DFT results

| crystal | space group | method | result |
|---|---|---|---|
| Ni₂InAl | P4/mmm, No. 123 | r2SCAN | mean Bader charge (Ni) -1.09 e; mean Bader charge (In) 0.32 e; mean Bader charge (Al) 1.86 e |
| Sr₂CoGe₂ | C2/m, No. 12 | r2SCAN | mean Bader charge (Sr) 1.30 e; mean Bader charge (Co) -0.26 e; mean Bader charge (Ge) -1.17 e |
| BaCr₂O₄ | Pmmn, No. 59 | r2SCAN+U | mean Bader charge (Ba) 1.58 e; mean Bader charge (Cr) 1.83 e; mean Bader charge (O) -1.31 e |
| Y₆CoCu₅ | Immm, No. 71 | r2SCAN | mean Bader charge (Y) 1.49 e; mean Bader charge (Co) -1.54 e; mean Bader charge (Cu) -1.49 e |
| NH₄Sc(NH₃)F₄ | C2, No. 5 | r2SCAN+rVV10 | mean Bader charge (Sc) 2.22 e; mean Bader charge (N) -1.21 e; mean Bader charge (H) 0.48 e; mean Bader charge (F) -0.79 e |
| Ba₂PdPt₄Sn₃ | P4̄m2, No. 115 | r2SCAN | mean Bader charge (Ba) 1.32 e; mean Bader charge (Pd) -0.25 e; mean Bader charge (Pt) -1.03 e; mean Bader charge (Sn) 0.58 e |
| BiMn2SnO6 | P1 | r2SCAN+U | mean Bader charge (Bi) 1.97 e; mean Bader charge (Mn) 1.67 e; mean Bader charge (Sn) 2.52 e; mean Bader charge (O) -1.30 e |
| La₂OS₂ | Ibam, No. 72 | r2SCAN | mean Bader charge (La) 2.01 e; mean Bader charge (O) -1.34 e; mean Bader charge (S) -1.34 e |
| YCu₂Sn₂ | C2/m, No. 12 | r2SCAN | mean Bader charge (Y) 1.70 e; mean Bader charge (Cu) -0.47 e; mean Bader charge (Sn) -0.38 e |
| Th6As2P3S | C2/m | r2SCAN+rVV10 | mean Bader charge (Th) 1.84 e; mean Bader charge (As) -1.79 e; mean Bader charge (P) -1.96 e; mean Bader charge (S) -1.58 e |
| Zr₂TiAg | P4/mmm, No. 123 | r2SCAN | mean Bader charge (Zr) 0.30 e; mean Bader charge (Ti) 0.42 e; mean Bader charge (Ag) -1.02 e |
| C₁₃H₁₉NO₇ | P2₁, No. 4 | r2SCAN+rVV10 | mean Bader charge (C) 0.48 e; mean Bader charge (H) 0.18 e; mean Bader charge (O) -1.18 e; mean Bader charge (N) -1.33 e |
| SrBiF₇ | P2₁/m, No. 11 | r2SCAN | mean Bader charge (Sr) 1.78 e; mean Bader charge (Bi) 3.04 e; mean Bader charge (F) -0.69 e |
| Sr₆P₂NS | P2₁/c, No. 14 | r2SCAN+rVV10 | mean Bader charge (Sr) 1.34 e; mean Bader charge (P) -2.17 e; mean Bader charge (N) -2.04 e; mean Bader charge (S) -1.64 e |
| Ba6AuO2 | C2/c | r2SCAN+rVV10 | mean Bader charge (Ba) 0.81 e; mean Bader charge (Au) -1.85 e; mean Bader charge (O) -1.50 e |
| V₂MoRh | P4/mmm, No. 123 | r2SCAN | mean Bader charge (V) 0.92 e; mean Bader charge (Mo) -0.45 e; mean Bader charge (Rh) -1.38 e |
| Zr₂CuIn₃ | Cm, No. 8 | r2SCAN | mean Bader charge (Zr) 1.16 e; mean Bader charge (Cu) -0.60 e; mean Bader charge (In) -0.58 e |
| Sc3Pd2Ga3 | P-62m | r2SCAN | mean Bader charge (Sc) 1.57 e; mean Bader charge (Pd) -1.47 e; mean Bader charge (Ga) -0.59 e |
| Mg₁₇PtAl₁₁ | Cm, No. 8 | r2SCAN | mean Bader charge (Mg) 1.40 e; mean Bader charge (Pt) -4.45 e; mean Bader charge (Al) -1.76 e |
| Ba₂UTiTe₇ | Pnma, No. 62 | r2SCAN+rVV10 | mean Bader charge (Ba) 1.42 e; mean Bader charge (U) 1.71 e; mean Bader charge (Ti) 1.41 e; mean Bader charge (Te) -0.85 e |
| Cs₂Na₃TlO₄ | P2₁/c, No. 14 | r2SCAN | mean Bader charge (Cs) 0.79 e; mean Bader charge (Na) 0.85 e; mean Bader charge (Tl) 1.23 e; mean Bader charge (O) -1.34 e |
| Ru₂TiGe | Fm3̄m, No. 225 | r2SCAN | mean Bader charge (Ru) -0.78 e; mean Bader charge (Ti) 1.46 e; mean Bader charge (Ge) 0.10 e |
| Tl3Y2ScTe6 | C2/m | r2SCAN+rVV10 | mean Bader charge (Tl) 0.50 e; mean Bader charge (Y) 1.85 e; mean Bader charge (Sc) 1.71 e; mean Bader charge (Te) -1.15 e |
| Ti₆Ni₇Ga₁₆ | Fm3̄m, No. 225 | r2SCAN | mean Bader charge (Ti) 1.28 e; mean Bader charge (Ni) -0.63 e; mean Bader charge (Ga) -0.20 e |
| LaGaP | C2/m, No. 12 | r2SCAN+rVV10 | mean Bader charge (La) 1.65 e; mean Bader charge (Ga) -0.09 e; mean Bader charge (P) -1.56 e |
| MgTlBi | Pnma, No. 62 | r2SCAN+rVV10 | mean Bader charge (Mg) 1.49 e; mean Bader charge (Tl) 0.18 e; mean Bader charge (Bi) -1.68 e |
| Sc₉Sn₃C₂ | P3̄m1, No. 164 | r2SCAN | mean Bader charge (Sc) 1.34 e; mean Bader charge (Sn) -2.31 e; mean Bader charge (C) -2.39 e |
| Nb₄SnB₂P | P6̄m2, No. 187 | r2SCAN | mean Bader charge (Nb) 1.26 e; mean Bader charge (Sn) -0.63 e; mean Bader charge (B) -1.59 e; mean Bader charge (P) -1.23 e |
| CoPTe | Pca2₁, No. 29 | r2SCAN | mean Bader charge (Co) 0.22 e; mean Bader charge (P) -0.27 e; mean Bader charge (Te) 0.04 e |
| TlVCl4 | I41/amd | r2SCAN+U+rVV10 | mean Bader charge (Tl) 0.80 e; mean Bader charge (V) 1.74 e; mean Bader charge (Cl) -0.64 e |
| CaFe₄Sn₆ | Fmm2, No. 42 | r2SCAN | mean Bader charge (Ca) 1.36 e; mean Bader charge (Fe) -0.09 e; mean Bader charge (Sn) -0.17 e |
| Zr4Ti2C3Sb3 | C2/c | r2SCAN | mean Bader charge (Zr) 1.64 e; mean Bader charge (Ti) 1.51 e; mean Bader charge (C) -2.17 e; mean Bader charge (Sb) -1.03 e |